1. K$_3$ScIn$_2$O$_6$ in C2/m, #12: r²SCAN In quadrupolar coupling constant C$_Q$ (absolute value) 109 MHz, highest nuclear quadrupole resonance frequency of indium 18.1 MHz
2. Mg(NO$_3$)$_2$ in Pa$\bar{3}$, #205: r²SCAN N quadrupolar coupling constant C$_Q$ (absolute value) 0.374 MHz, highest nuclear quadrupole resonance frequency of nitrogen 0.280 MHz, oxygen electric field gradient (V$_{zz}$) 21.8 ×10²¹ V/m², EFG asymmetry (O) 0.73, O quadrupolar coupling constant C$_Q$ (absolute value) 13.5 MHz, highest nuclear quadrupole resonance frequency of oxygen 3.72 MHz
3. GdPdSb in P6$_3$mc, #186: r²SCAN Pd quadrupolar coupling constant C$_Q$ (absolute value) 4.77 MHz, highest nuclear quadrupole resonance frequency of palladium 1.41 MHz, antimony electric field gradient (V$_{zz}$) 6.09 ×10²¹ V/m², EFG asymmetry (Sb) 0.02, Sb quadrupolar coupling constant C$_Q$ (absolute value) 80.0 MHz, highest nuclear quadrupole resonance frequency of antimony 24.0 MHz
4. LaCuZnFeO$_6$ in Pc, #7: r2SCAN+U Cu quadrupolar coupling constant C$_Q$ (absolute value) 74.3 MHz, highest nuclear quadrupole resonance frequency of copper 37.2 MHz, zinc electric field gradient (V$_{zz}$) -2.87 ×10²¹ V/m², EFG asymmetry (Zn) 0.49, Zn quadrupolar coupling constant C$_Q$ (absolute value) 8.47 MHz, highest nuclear quadrupole resonance frequency of zinc 2.44 MHz
5. ScZrFeNi in P4mm: r²SCAN Ni quadrupolar coupling constant C$_Q$ (absolute value) 4.88 MHz, highest nuclear quadrupole resonance frequency of nickel 2.44 MHz
6. InVF$_2$ in R$\bar{3}$m, #166: r2SCAN+U+rVV10 V quadrupolar coupling constant C$_Q$ (absolute value) 1.61 MHz, highest nuclear quadrupole resonance frequency of vanadium 0.343 MHz, fluorine electric field gradient (V$_{zz}$) -3.54 ×10²¹ V/m², EFG asymmetry (F) 0.09
7. RbTl$_2$LaCl$_6$ in R3, #146: r2SCAN+rVV10 La quadrupolar coupling constant C$_Q$ (absolute value) 12.5 MHz, highest nuclear quadrupole resonance frequency of lanthanum 2.68 MHz
8. La$_2$Cr$_2$Si$_2$N in C2/m, #12: r²SCAN Cr quadrupolar coupling constant C$_Q$ (absolute value) 10.5 MHz, highest nuclear quadrupole resonance frequency of chromium 5.74 MHz, silicon electric field gradient (V$_{zz}$) 3.39 ×10²¹ V/m², EFG asymmetry (Si) 0.27, nitrogen electric field gradient (V$_{zz}$) -0.55 ×10²¹ V/m², EFG asymmetry (N) 0.58